With TM, we obtain for the orthorhombic WYN3(1 0 0) surface [Ama2, no. 40] (3.7 Å film) a calculated energy gap of 1.4 eV.
Calculations on the tetragonal ordered HgS0.5Te0.5(1 1 0) surface [I-42d, no. 122] (8.8 Å film) with N12-SX yield a calculated energy gap of 1.4 eV.